Co$_3$Ag$_2$Cu$_3$ (space group P3m1, #156) / PET-OMat-S (machine-learned potential) / energy of formation 0.2 eV per atom
Ta$_2$WVP$_4$ (space group P$\bar{6}$m2, #187) / r²SCAN / energy of formation -0.8 eV per atom
KLiMg3O4 (space group Cm) / HSE06 / energy of formation -2.3 eV per atom
Hf$_2$ZrSe$_6$ (space group R$\bar{3}$, #148) / HSE06+D3(BJ) / energy of formation -1.5 eV per atom